Simulation summary

compound; symmetry; system; method; result
B2 N1 P1(110) slab; Pmc2_1, No. 26; 12.5 Å thick; HSE06; ionization potential 5.60 eV
Bi2 Cs1 Li1 Na4; P3m1, No. 156; -; B1WC; calculated band gap 0.34 eV
D019 Fe3Ga(10-10) slab; -; 4.4 Å thick; PBEsol+SOC; magnetic moment 1.69 μ_B/atom
Rb1 S1 Se2 Sn1; P-1, No. 2; -; HSE06; "calculated widest DOS gap near the Fermi level E_F 2.093 eV; calculated E_gap (HOMO-LUMO) 2.093 eV"